DFT results

CsCrP2Se6S (C2) by r2SCAN+rVV10 => energy of formation -0.57 eV per atom
LiAcP4O12 (C2/c) by r²SCAN => energy of formation -2.69 eV per atom
RbLiTlCl3 (P21/m) by r2SCAN+rVV10 => energy of formation -1.83 eV per atom
Tl2AgCrCl6 (C2/m) by r2SCAN+U+rVV10 => energy of formation -1.18 eV per atom
CsAs4F13 (I-4) by r²SCAN => energy of formation -2.40 eV per atom
Na2Li8U11W2O44 (P-1) by r²SCAN => energy of formation -2.97 eV per atom
BiCuPdTe3 (P2_12_12_1) by r2SCAN+rVV10 => energy of formation -0.22 eV per atom
SrTiH5 (Pnma) by r²SCAN => energy of formation -0.55 eV per atom